With rev-vdW-DF2//r2SCAN+rVV10, we obtain for the reaction La(CH3)* + 2 Cl* → La vacancy + LaCl2(CH3)(g) at a top La atom (originally bonded to 8 Cl) on (10-10) LaCl3 (A = 1.96 nm² per surface cell) (remark: not checked against measurements) an etch product desorption energy of 4.32 eV.
Calculations on the reaction Al(C2H5)2* + F* → Al vacancy + AlF(C2H5)2(g) at a top Al atom (originally bonded to 5 F) on amorphous AlF3 (A = 1.39 nm² per surface cell) with ωB97M-V//r2SCAN+rVV10 (remark: not checked against measurements; a state may be metastable; one site of one small amorphous model) yield an etch product desorption energy of 3.07 eV.
With ωB97M-V//r2SCAN+rVV10, we obtain for the reaction Hf(N2H4)* + 4 Cl* → Hf vacancy + HfCl4(N2H4)(g) at a top Hf atom (originally bonded to 4 O and 3 Cl) on surface-chlorinated monoclinic HfO2(-111) (Cl coverage: 9.2 atoms/nm²) (A = 1.31 nm² per surface cell) (remark: not checked against measurements; includes the strain of a crowded layer; may include a rearrangement of the surface) an etch product desorption energy of 2.41 eV.
Calculations on the reaction Ni(CH3)2* → Ni vacancy + Ni(CH3)2(g) at a top Ni atom (originally bonded to 5 Cl) on (10-14) NiCl2 (A = 1.44 nm² per surface cell) with r2SCAN+rVV10 (remark: not checked against measurements; another spin state is close in energy; includes a rearrangement of the surface) yield an etch product desorption energy of 2.52 eV.
With ωB97M-V//r2SCAN+rVV10, we obtain for the reaction Sc(CH3)2* + F* → Sc vacancy + ScF(CH3)2(g) at a top Sc atom (originally bonded to 6 F) on ScF3(100) surface at a six-coordinate site (A = 1.62 nm² per surface cell) (remark: not checked against measurements; includes a rearrangement of the surface; the vacancy's form may be peculiar to r2SCAN+rVV10) an etch product desorption energy of 4.32 eV.
With RPBE//r2SCAN+rVV10, we obtain for the reaction Mg(OCH3)2* → Mg vacancy + Mg(OCH3)2(g) at a top Mg atom (originally bonded to 5 Cl) on (10-14) MgCl2 (A = 1.56 nm² per surface cell) (remark: not checked against measurements) an etch product desorption energy of 2.86 eV.
With HSE06-D3(BJ)//r2SCAN+rVV10, we obtain for the reaction Hf(OCH3)* + 3 F* → Hf vacancy + HfF3(OCH3)(g) at a top Hf atom (originally bonded to 6 F) on amorphous HfF4 (1.39 nm² cell) (remark: not checked against measurements; one site of one small amorphous model) an etch product desorption energy of 3.07 eV.
Calculations on the reaction Cu(NH3)* + 2 Cl* → Cu vacancy + CuCl2(NH3)(g) at a top Cu atom (originally bonded to 4 Cl) on (001) CuCl2 (A = 1.67 nm² per surface cell) with rev-vdW-DF2//r2SCAN+rVV10 (remark: not checked against measurements; a lower magnetic state may exist; its electronic state is in doubt) yield an etch product desorption energy of 1.90 eV.
Calculations on the reaction Mg(NMe2)* + F* → Mg vacancy + MgF(NMe2)(g) at a top Mg atom (originally bonded to 5 F) on MgF2(110) (1.58 nm² cell) with HSE06-D3(BJ)//r2SCAN+rVV10 (remark: not checked against measurements) yield an etch product desorption energy of 4.94 eV.
Calculations on the reaction Co(PF3)2* → Co(PF3)2(g) at the added Co atom (originally bonded to 3 Co) on Co(0001) with an adatom (1.31 nm² cell) with r2SCAN+rVV10 (remark: not checked against measurements; a state may be metastable) yield an etch product desorption energy of 3.98 eV.
With RPBE//r2SCAN+rVV10, we obtain for the reaction Ti(CH3)4* → Ti vacancy + Ti(CH3)4(g) at a top Ti atom (originally bonded to 4 O and 2 F) on fluorinated anatase TiO2(101), with 10.3 F per nm² (1.16 nm² cell) (remark: not checked against measurements; a state may be metastable) an etch product desorption energy of -0.20 eV.
With RPBE//r2SCAN+rVV10, we obtain for the reaction InCl3(N2H4)* + 3 H* (on O) → In vacancy holding 3 H + InCl3(N2H4)(g) at a top In atom (originally bonded to 5 O) on bare bixbyite In2O3(111) (1.78 nm² cell) (remark: not checked against measurements; a state may be metastable; the last uptake includes an O atom's return to its site) an etch product desorption energy of 1.07 eV.
With rev-vdW-DF2//r2SCAN+rVV10, we obtain for the reaction YCl* + 2 F* → Y vacancy + YF2Cl(g) at a top Y atom (originally bonded to 8 F) on (010) YF3 (A = 1.66 nm² per surface cell) (remark: not checked against measurements) an etch product desorption energy of 5.51 eV.
With r2SCAN+rVV10, we obtain for the reaction RhCl2(CO)2* → RhCl2(CO)2(g) at the added Rh atom (originally bonded to 3 Rh) on Rh(111) slab with an adatom (A = 1.55 nm² per surface cell) (remark: not checked against measurements; its electronic state is in doubt; r2SCAN+rVV10's magnetism here may be an artefact) an etch product desorption energy of 5.70 eV.
With ωB97M-V//r2SCAN+rVV10, we obtain for the reaction Zr(OCH3)4* → Zr vacancy + Zr(OCH3)4(g) at a top Zr atom (originally bonded to 6 F) on (100) face of β-ZrF4 (A = 1.54 nm² per surface cell) (remark: not checked against measurements; a state may be metastable) an etch product desorption energy of 4.16 eV.
With RPBE//r2SCAN+rVV10, we obtain for the reaction Al(OCH3)3* + 3 H* (on O) → Al vacancy holding 3 H + Al(OCH3)3(g) at a top Al atom (originally bonded to 3 O) on clean amorphous Al2O3 surface (A = 1.11 nm² per surface cell) (remark: not checked against measurements; one patch of a glass that a learned potential made) an etch product desorption energy of 2.64 eV.